Computed values

SrZn2GaAl (space group Imm2) by r2SCAN meta-GGA => free-carrier plasma energy without interband screening 5.68 eV, smallest eigenvalue of the unscreened plasma frequency tensor 5.59 eV, ħω of the lowest plasmon 12.36 eV, αs (opaque sample) 40 %, daylight transmission at 10 nm thickness 19 %, bandwidth of hyperbolic dispersion 0.00 eV
tetragonal Mg2Ir3PtGe4 (space group #115) by r2SCAN meta-GGA => mean Bader charge on magnesium atoms 1.64 e, mean Bader charge on iridium atoms -1.33 e, mean Bader charge on platinum atoms -0.83 e, mean Bader charge on germanium atoms 0.39 e
C8H5ClN2O6 (space group P-1) by r²SCAN with spin–orbit coupling => energy separation of the spin-split valence bands 0.00 meV, linear-in-k valence-band spin-splitting parameter 0.00 eV Å, conduction band spin-splitting energy 0.00 meV, spin-splitting coefficient αCB 0.00 eV Å
monoclinic K2Tl2CdF6 (space group #12) by HSE06 hybrid DFT => calculated energy gap 4.69 eV
tetragonal CoAgZn2 (space group #123) by r2SCAN meta-GGA => imaginary part of the interband dielectric function at 0.5 eV 27, imaginary part of the interband dielectric function at 0.75 eV 17, imaginary part of the interband dielectric function at 1 eV 21, imaginary part of the interband dielectric function at 1.25 eV 29, imaginary part of the interband dielectric function at 1.5 eV 36, imaginary part of the interband dielectric function at 2 eV 22
Rb2PtTeS (space group Imm2) by r²SCAN with spin–orbit coupling => energy separation of the spin-split valence bands 10 meV, conduction band spin-splitting energy 150 meV
LaZrIr (space group P4/nmm) by r2SCAN meta-GGA => absorption cross section per particle volume (C_abs/V) for a small sphere immersed in water, 400 to 700 nm 14 μm²/μm³, absorption cross section per particle volume (C_abs/V) for a small sphere immersed in water, 700 to 1350 nm 6.7 μm²/μm³
tetragonal Zr4Cu3As8 (space group #115) by r2SCAN meta-GGA => plasma energy 4.26 eV, root mean square (RMS) electron velocity on the Fermi surface 6.17 ×10⁵ m/s, product of resistivity and mean free path 18.4 ×10⁻¹⁶ Ω m², min. plasma freq. 1.67 eV, highest plasma frequency ωp in any direction 5.08 eV, resistivity × MFP along the best axis 13.0 ×10⁻¹⁶ Ω m²
tetragonal HoPS4 (space group #142) by r²SCAN shifted to the HSE06 gap => refractive index perpendicular to the c axis at 589 nm 2.46, refractive index nc at 589 nm 2.51
orthorhombic ZrTaB3 (space group #63) by r2SCAN meta-GGA => imaginary part of the interband dielectric function at 3 eV 15, imaginary part of the interband dielectric function at 5 eV 10
ZnMnCr2F8 (space group C2/m) by r²SCAN+U => ratio of bulk to shear moduli (K/G) 3.40, longitudinal speed of sound 5.61 km/s, transverse speed of sound 2.58 km/s, vm 2.91 km/s, Debye temperature 372 K, glass limit of κ_lat 1.1 W m⁻¹ K⁻¹
hexagonal Ti3MnAl3Ge2 (space group #189) by r2SCAN meta-GGA => formation energy from the elements -0.43 eV/atom